With LAK ΔSCF on r2SCAN geometries, we obtain for an In atom (with a share of the trapped electrons; neighbours O at 2.19, 2.20 and 2.22 Å; nearest metal In at 2.98 Å; 2.71 Å from the defect) at interstitial H (charge -1; as a hydroxyl; nearest metals Zn at 2.5 Å, Ga at 2.6 Å, In at 2.7 Å, Zn at 2.8 Å and Ga at 3.0 Å) in a-InGaZnO₄ (low density, 5.53 g/cc) (remark: not checked against measurements; a learned potential made the glass; the structure isn't a minimum in HSE06; metals trap two of the electrons, and in HSE06 such forms are almost never as stable as charge +1; includes a lasting rearrangement of the glass; without the cell's charged background, about 0.2 eV higher per unit of positive charge) a ΔEB(In 3d) with respect to the pristine-film In average of 0.42 eV.